Simulation summary

HSE06 on r2SCAN geometries gives an O atom (bonded to 2 Ga and 1 Zn; 3.23 Å from the defect) at an O vacancy (charge +2; the missing O was bonded to 2 Ga and 1 Zn; nearest metals Ga at 3.0 Å, Zn at 3.0 Å, Ga at 3.0 Å, Ga at 3.0 Å and Ga at 3.7 Å) in amorphous Ga-Zn-O with Ga:Zn = 1:1 (remark: such values missed their lab check; a learned potential made the glass; includes a lasting rearrangement of the glass) a quadrupole coupling C_Q of ¹⁷O of 5.35 MHz.
HSE06 on r2SCAN geometries predicts that an O atom (bonded to 3 In and 1 Zn; 3.63 Å from the defect) at an O vacancy (charge +2; the missing O was bonded to 4 In; nearest metals In at 2.4 Å, In at 2.4 Å, In at 2.7 Å, In at 2.9 Å and Zn at 3.6 Å) in amorphous In-Zn-O with In:Zn = 2:1 (remark: such values missed their lab check; a learned potential made the glass) has a quadrupole coupling C_Q of ¹⁷O of -1.93 MHz.
HSE06 on r2SCAN geometries predicts that an O atom (bonded to 1 Ga and 2 Zn; 3.38 Å from the defect) at interstitial H (charge -1; as H on metal; nearest metals Zn at 1.7 Å, Zn at 1.7 Å, Ga at 2.9 Å, Zn at 3.1 Å and Ga at 3.4 Å) in non-crystalline In–Ga–Zn oxide with [In]:[Ga]:[Zn] = 1:3:6 (remark: such values missed their lab check; a learned potential made the glass; usually not the lowest form at this charge) has a quadrupole coupling C_Q of ¹⁷O of 5.04 MHz.
r2SCAN with semicore states gives an O atom (bonded to 2 In and 1 Ga at 1.82 to 2.17 Å) in non-crystalline In–Ga–Zn oxide with [In]:[Ga]:[Zn] = 4:1:1 (pristine, quenched model 5) (remark: such values missed their lab check; a learned potential made the glass) a quadrupole coupling C_Q of ¹⁷O of 3.71 MHz.